Calculated properties

At the G0W0@ωB97X-D3(BJ)//ωB97X-D3(BJ) level, gaseous HfCl(OH)2 (name: chlorodihydroxohafnium) (remark: not checked against measurements) shows a binding energy of occupied level 7 (counted from the highest, with levels of like energy grouped) of 13.0 eV, a binding energy of occupied level 8 (counted from the highest, with levels of like energy grouped) of 17.0 eV, a binding energy of occupied level 9 (counted from the highest, with levels of like energy grouped) of 17.7 eV, a binding energy of occupied level 10 (counted from the highest, with levels of like energy grouped) of 24.0 eV, a binding energy of occupied level 11 (counted from the highest, with levels of like energy grouped) of 30.1 eV and a binding energy of occupied level 12 (counted from the highest, with levels of like energy grouped) of 30.6 eV. At the HSE06+D3(BJ) level, a W vacancy near the interface of amorphous HfO2 on monolayer WSe2 (3.2 Å into the monolayer WSe2 from interface 1, at a site bonded to 6 Se) (remark: one site in one model; the carrier is trapped on other atoms nearby; the defect moves or rebonds away from this site; this method missed its lab check) shows a vertical level above valence band of monolayer WSe2 (charge +2 to +1) of 0.47 eV, a relaxation energy after the vertical transition (charge +2 to +1) of 0.18 eV, a vertical level above valence band of monolayer WSe2 (charge +1 to +2) of 0.05 eV, a relaxation energy after the vertical transition (charge +1 to +2) of 0.25 eV and a mass-weighted displacement ΔQ between the charge states (+2/+1) of 2.3 amu^½ Å. At the r2SCAN on HSE06 geometries level, As on Si's site next to Mg on Si's site in 4H-SiC [P63mc] (4H polytype, charge 0, spin 1/2, on the quasi-cubic site of Si and the quasi-cubic site of Si, about C1 symmetry, nucleus: Si with 4 C at 1.85 to 1.89 Å, 1.85 Å from the atom with the most spin, the lower in isotropic coupling's size of 2 such) shows a net spin on the atom (in its Voronoi cell) of 0.001 electrons. According to r2SCAN, vacancy-mediated migration of Na in Ag (silver) [Fm-3m] (replacing silver, with a silver-site vacancy as its partner) has a Bader charge of Na (at the transition state) of 0.78 e, a magnetic moment of Na (at the transition state) of 0 μB, a relaxation volume (at the transition state) of 1.9 Å³ and a shortest Na-Ag distance (at the transition state) of 2.86 Å. According to PBEsol ΔSCF on r2SCAN+rVV10 geometries, a C atom (in C2H5OSi; bonded to 2 H, O and C) of the adsorbed product of the step O-H* + (O)2Si(OEt)2* → (O)3Si(OEt)* + EtOH (earlier: Si(OEt)4 binds at O-H and loses OEt as EtOH, then the grafted group loses OEt as EtOH to another O-H) on non-crystalline SiO2 carrying 4.1 OH per nm² of surface (surface concentration Γ = 0.69 nm⁻²) (remark: not checked against measurements; one small patch, and a learned potential made the glass; the surface is metastable, as it has a lower form; the product may have lower forms) has a core-level C 1s binding-energy shift (relative to C bonded to 2 H, O and C in gaseous Si(OEt)4) of -0.04 eV. At the LAK on r2SCAN geometries level, an H atom (of a hydroxyl; nearest O at 0.967 and 2.57 Å; its O has Ga at 1.93 Å (which has 5 O), In at 2.30 Å (6 O)) at interstitial H (charge +1; as a hydroxyl; nearest metals Ga at 2.4 Å, In at 2.8 Å, Ga at 2.8 Å, Ga at 3.0 Å and In at 3.1 Å) in amorphous InGaZnO_x (In/Ga/Zn molar ratio 1/4/1) (remark: such values missed their lab check, which had only other elements; a learned potential made the glass) shows a quadrupole coupling C_Q of ²H of 0.300 MHz and a field-gradient asymmetry η of 0.07. According to HSE06, an O vacancy in the interfacial region between Al2O3 and the As-terminated In0.5Ga0.5As(001) substrate (1.8 Å from the upper As-terminated (001) face of In0.5Ga0.5As, interface 1, into amorphous Al2O3, 4 Al bonded) (remark: one site in one model; the carrier is trapped on other atoms nearby; this method missed its lab check) has an effective correlation energy U (charge 0) of 1.54 eV. At the r2SCAN+rVV10 level, an O atom (in CH4InO; bonded to H and In; accepting an H bond from O) of the adsorbed product of the step O-InMe2* + H2O → O-InMe(OH)* + CH4 (earlier: InMe3 binds at O-H and loses Me as CH4) on hydroxylated cubic bixbyite In2O3(111) (3.4 bridging OH/nm²) (surface concentration Γ = 0.56 nm⁻²) (remark: the product may have lower forms) shows a bond length O-H of 0.96 Å, a bond length O-In of 2.07 Å, a hydrogen-bond length from H to its acceptor (accepted from O) of 1.73 Å and a height above the adsorbate-free surface's top heavy atom of 1.9 Å. At the r2SCAN level, a Ga atom (bonded to 5 O; 3.42 Å from the defect) at interstitial H (charge -1; as a hydroxyl; nearest metals Ga at 2.3 Å, Zn at 2.4 Å, Ga at 2.6 Å, Ga at 3.1 Å and Zn at 3.2 Å) in a-GaZnO (Ga:Zn = 5:1) (remark: not checked against measurements; a learned potential made the glass; metals trap two of the electrons; without the cell's charged background, about 0.2 eV higher per unit of positive charge; with the core hole its sign may differ) shows an initial-state Ga 1s binding-energy shift (relative to its element's mean in the defect-free film) of -0.02 eV and an initial-state Ga 1s binding-energy shift (relative to the same atom without the defect) of 0.10 eV. At the rev-vdW-DF2 level, a 2-atom Nb cluster on hydroxylated monoclinic HfO2(-111), with 2.3 terminal OH and 2.3 bridging OH per nm² (unreacted with the surface) (remark: the same calculation in r2SCAN+rVV10 missed its lab check; rests on an intact structure that is metastable against reacting with the surface; the heaped form may be barely stable, or a saddle) shows an energy of the heaped or upright form less the flat-lying form of 1.88 eV. At the r2SCAN on r2SCAN+rVV10 geometries level, a C atom (bonded to H, C and 2 Co) of intact adsorbed dicobalt hexacarbonyl tert-butylacetylene on (-111)-oriented monoclinic ZrO2 after surface hydroxylation (4.5 × 10¹⁴ OH/cm² in bridging sites) (surface concentration Γ = 0.75 nm⁻²) (remark: at best metastable, as a reacted form is lower) shows a Bader charge of C (ground state) of -0.26 e. According to B3LYP-D4/C-PCM, the intermediate in the aqueous cleavage of the Al-O bond of AlCl2(H2O)-OAl(OH)2(H2O) (a cluster model of Al2O3) by HCl (3 further explicit waters, etchant at 1 mol/L, its parts already together, a path on which the metal first binds the new group; at this point: with the bond whole and a new group other than water on the metal) has a Al-O distance (bond to the leaving group) of 1.906 Å. According to r2SCAN+rVV10//rev-vdW-DF2, adsorbed SiH3Cl → adsorbed SiH2Cl + adsorbed H on Co/Si-terminated CoSi(100) bearing 2.6 acac ligands per nm² (1.56 nm² cell, acac: acetylacetonate) (remark: the same calculation in rev-vdW-DF2 missed its lab check on clean surfaces' barriers; the barrier may be too high, as the path starts above the reactants' lowest state; the slab's lower magnetic state isn't used) has an activation barrier from the adsorbed reactant of 0.39 eV, a reverse activation barrier from the separately adsorbed products of 0.92 eV and an energy of the transition state relative to the gas-phase reactant of -0.32 eV. At the DD-PBE0 on HSE06 geometries level, a Cr-on-Si substitution in zinc-blende Si0.5Ge0.5 (ordered alloy, paramagnetic S = 3/2 centre, net charge -1, ~C3v) (remark: may be spin-contaminated) shows a net spin on all the Cr atoms of 3.41 electrons, a net spin on all the Ge atoms of -0.34 electrons and a net spin on all the Si atoms of -0.07 electrons. According to ωB97M-V/C-PCM//B3LYP-D4, the aqueous cleavage of the Si-N bond of Si(NHSiH3)2(OH)-NHSiH3 (a cluster model of silicon nitride) by HO2⁻ (keeping its O-O bond) (3 further explicit waters, etchant at 1 mol/L, associative path) (remark: this method missed its lab check) has a Gibbs energy of the product complex relative to the separated reactants (25 °C) of -15.7 kJ/mol. According to r2SCAN on r2SCAN+rVV10 geometries, a C atom (bonded to 2 H and 2 C) of intact adsorbed CpH on Ru(0001), with a quarter layer of O in hcp hollows (2×2) (coverage 0.99 per nm²) (remark: a bond of the surface opens) has a Bader charge of C (ground state) of -0.01 e, a Bader charge of C (with the core hole, counting its charge) of -1.06 e and an adsorbate's gain of Bader electrons with the core hole (which overstates the charge transfer) of 0.62. According to r2SCAN, an O atom (bonded to 4 In and 1 Zn; to 3 In and 1 Zn without the defect; 3.17 Å from the defect) at an O vacancy (charge +2; the missing O was bonded to 4 In; nearest metals In at 2.3 Å, In at 2.4 Å, In at 2.5 Å, In at 2.6 Å and Ga at 3.5 Å) in amorphous InGaZnO_x (In/Ga/Zn molar ratio 3/1/2) (remark: not checked against measurements; a learned potential made the glass; without the cell's charged background, about 0.2 eV higher per unit of positive charge; with the core hole its sign may differ) has an initial-state O 1s binding-energy shift (relative to its element's mean in the defect-free film) of -0.04 eV and an initial-state O 1s binding-energy shift (relative to the same atom without the defect) of 0.11 eV. According to r2SCAN, B on Mg's site next to Ti on Mg's site in MgO [Fm-3m] (charge +3, Cs symmetry, local vibrational mode: the 4th highest of 4) (remark: its lab check passed, but had no case like this) has an isotope shift of the harmonic wavenumber (¹⁰B in place of ¹¹B at the defect's B) of 21.9 cm-1. According to HSE06, a Cr-on-Ti substitution in anatase titanium dioxide (charge +1, spin 1/2, about Cs symmetry, nucleus: O with 1 Cr at 1.90 Å and 2 Ti at 1.96 to 1.98 Å, 1.9 Å from the atom with the most spin, mean of 2 alike) has a principal ¹⁷O hyperfine value (smallest in size) of 5.98 MHz, a principal ¹⁷O hyperfine value (middle in size) of -7.69 MHz, a principal ¹⁷O hyperfine value (largest in size) of 11.2 MHz and a core-polarization part of the isotropic ¹⁷O hyperfine coupling of 1.33 MHz. According to LAK on r2SCAN geometries, an In atom (bonded to 6 O; 3.76 Å from the defect) at an O vacancy holding two H (charge +2; as one H on metal and a hydroxyl; the missing O was bonded to 4 In; nearest metals In at 2.2 Å, In at 2.2 Å, In at 2.2 Å, In at 2.7 Å and In at 3.8 Å) in a-InGaO (In:Ga = 3:1) (remark: such values missed their lab check, which had only other elements; a learned potential made the glass) has a quadrupole coupling C_Q of ¹¹⁵In of -365 MHz. At the LAK on r2SCAN geometries level, an O atom (bonded to 1 In, 1 Ga and 1 Zn; 3.64 Å from the defect) at an O vacancy holding one H (charge +1; as H on metal; the missing O was bonded to 3 In and 1 Zn; nearest metals In at 2.0 Å, Zn at 2.0 Å, In at 2.3 Å, In at 2.4 Å and Ga at 3.2 Å) in amorphous InGaZnO_x (In/Ga/Zn molar ratio 2/1/1) (remark: such values missed their lab check; a learned potential made the glass) shows a quadrupole coupling C_Q of ¹⁷O of 4.65 MHz. At the ωB97M-V/SMD//B3LYP-D4 level, the aqueous cleavage of the Ge-Ge bond of Ge(OGeH3)3-GeH3 (a cluster model of germanium under its native oxide) by HF2⁻ (3 additional explicit water molecules, 1 M etchant, associative mechanism) (remark: this method missed its lab check; rough, as its top isn't a saddle; ωB97M-V's barriers for Ge and SiGe are far above those from measured etch rates) shows a gas-phase electronic part of the Gibbs energy barrier at 25 °C of 25.7 kJ/mol, a continuum solvation part of the Gibbs energy barrier at 25 °C of 47.8 kJ/mol, a zero-point part of the Gibbs energy barrier at 25 °C of 5.9 kJ/mol, a thermal enthalpy part of the Gibbs energy barrier at 25 °C of -0.8 kJ/mol and an entropic (-TΔS) part of the Gibbs energy barrier at 25 °C of 60.1 kJ/mol. According to DD-RSH-CAM, a Bi-on-S substitution in stibnite antimony trisulfide [Pnma] (4c site, 3-fold coordinated by antimony, average site–Sb distance 2.75 Å) (remark: spin-orbit coupling matters here, and is left out; a lower state may be missing; this method missed its lab check) has a transition level above valence band (+3/+1) of 0.65 eV, a transition level below conduction band (+3/+1) of 1.16 eV, a transition level above valence band (+1/-1) of 1.10 eV and a transition level below conduction band (+1/-1) of 0.72 eV. According to harmonic transition-state theory on optB88-vdW//rev-vdW-DF2, the surface reaction SiH3Cl* → SiH2Cl* + H* on silicon-terminated NiSi2(111) precovered with 1.7 PF3/nm² (surface cell area 1.15 nm²) (remark: the same calculation in rev-vdW-DF2 missed its lab check on clean surfaces' barriers; an adsorbed state may be short-lived) has a log10 of the backward rate constant in s⁻¹ (300 °C, per site at unit coverages) of -0.7. At the ωB97X-D3(BJ) level, the gas-phase protolysis Nb((CH3)3CN)(N(CH3)2)3 + N2H4 → Nb((CH3)3CN)(N(CH3)2)2(NH2NH) + HN(CH3)2 shows a Nb-N distance (reacting bond in the first reactant) of 2.00 Å, a Nb-N Mayer bond order (reacting bond in the first reactant) of 0.85, a Hirshfeld charge on the Nb in the first reactant of 0.78 e, a H-N distance (reacting bond in the second reactant) of 1.02 Å and a H-N Mayer bond order (reacting bond in the second reactant) of 0.99. At the B2GP-PLYP-D3(BJ)//ωB97X-D3(BJ) level, the gas-phase dissociative ionization e⁻ + PdCp2 → PdCp⁺ + Cp + 2 e⁻ (remark: not checked against measurements; a ground state's spin is unsure) shows a thermochemical threshold energy at 0 K of 9.43 eV. At the rev-vdW-DF2 level, the band of the symmetric Ti-Cl stretch of Cl bonded to Rh and Ti (mixed with the Rh-Cl stretch of Cl bonded to Rh and Ti; one mode per cell) at the reacting site after the step TiCl4 → TiCl3* + Cl* on pristine Rh(111) (cell area 1.0 nm²) (remark: the product may have lower forms) shows a mean length of the stretching bonds of 2.319 Å. At the PBE0-D3(BJ)/SMD//B3LYP-D4 level, the aqueous oxidation of the Ge-Ge bond of Ge(OGeH3)3-GeH3 (a cluster model of germanium under its native oxide) by peracetic acid (1 M etchant, +3 explicit H2O, multi-step oxidation) (remark: this method missed its lab check) shows a Gibbs energy of the reactant complex relative to the separated reactants (25 °C) of 13.3 kJ/mol, a Gibbs energy of the intermediate relative to the separated reactants (adduct, 25 °C) of 37.5 kJ/mol, a Gibbs energy of the second transition state relative to the separated reactants (Ge-O forms, Ge-Ge breaks, O-O breaks and 2 H transfers, 25 °C) of 91.8 kJ/mol and a Gibbs energy of the product complex relative to the separated reactants (25 °C) of -341.3 kJ/mol. According to B3LYP-D4/C-PCM, the third intermediate in the aqueous oxidation of the Si-H bond of SiH(NH2)2-H (a cluster model of hydrogen-rich nitride or polysilazane) by H2O2 (3 further explicit waters, etchant at 1 mol/L, multistep oxidation; at this point: adduct) has a Si-H distance (bond to the leaving group) of 1.494 Å. At the HISS + one-dimensional multiphonon theory with HSE06 coupling level, a P-on-Al substitution in AlN (aluminum nitride) (net magnetization 1 μB (q = +1), 0 μB (q = 0), metastable geometry for q = +1) (remark: one charge is never the lowest (negative U); such values missed their lab check badly, and real capture can be far faster) shows a direct multiphonon capture cross-section at 300 K (electron capture at charge +1) of 4e-15 cm². At the level of a mean-field microkinetic model on rev-vdW-DF2 (worse than guessing on published processes), thermal ALD of TiSi on Si-terminated TiSi(210) (axes b < c < a) from Ti(CH3)2Cp2, then SiH3CH3 (doses: 10 Pa for 2 s then 100 Pa for 10 s, with 5 s purges) (remark: this model missed its lab check; growth from the precursor alone may be false; the model has no sink for the precursor's carbon, so any that stays limits growth; no growth of TiSi, with solid C favoured; that may be false, as this functional puts deposition too far uphill) shows a net Si growth per cycle (100 °C) of 0.00 atoms/nm² and a net Ti growth per cycle (100 °C) of 0.00 atoms/nm². According to HSE06 on r2SCAN geometries, an In atom (bonded to 6 O; 2.57 Å from the defect) at interstitial H (charge -1; as a hydroxyl; nearest metals Zn at 2.2 Å, In at 2.3 Å, In at 2.6 Å, In at 2.8 Å and In at 3.4 Å) in a-InZnO (In:Zn = 5:1) (remark: such values missed their lab check, which had only other elements; a learned potential made the glass; it may ionize in a larger cell; metals trap two of the electrons, and in HSE06 such forms are almost never as stable as charge +1) has a quadrupole coupling C_Q of ¹¹⁵In of 246 MHz.